Simulation summary

When a (001) slab of MnZnSiO₄ (#63) (terminated by half a plane of Mn over O, from the bulk band edges) is calculated with r2SCAN+U, the ionization energy is 5.5 eV.

When a (112̄0) slab of hexagonal ZnTe (#186) (terminated by ZnTe over ZnTe, from the bulk band edges) is calculated with r2SCAN+rVV10, the ionization energy is 5.3 eV. As measured, ZnTe (phase not stated) has an ionisation energy of 5.76 eV (photothreshold).

When a (100) slab of BaC₂O₄ (#2) (terminated by Ba over 2 O, from the bulk band edges) is calculated with r2SCAN, the ionization energy is 5.7 eV.

When a (101̄1) slab of Sr₃As₂O₈ (#166) (terminated by half a plane of Sr over Sr and O, from the bulk band edges) is calculated with HSE06, the ionization energy is 6.1 eV.